Calculated properties

A loss peak (mostly the O-H stretch of OH bonded to Hf; the lower in wavenumber of 2 such) in the infrared difference spectrum (after less before, reacting groups only, field normal to the surface, 20 cm-1 line width) of the step Hf-O-H* + SiH3(NiPr2) → Hf-O-SiH3* + HNiPr2 (earlier: HfCl4 binds at O-H and loses Cl as HCl, then H2O replaces the grafted group's Cl with OH, releasing HCl (three times)) on α-cristobalite SiO2(101) slab bearing 4.9 single silanols (≡Si-OH) per square nanometer of surface (A_cell = 1.6 nm²) was studied in r2SCAN+rVV10 (remark: such values missed their lab check in r2SCAN+rVV10; the product may have lower forms), where its harmonic wavenumber equals 3802 cm-1.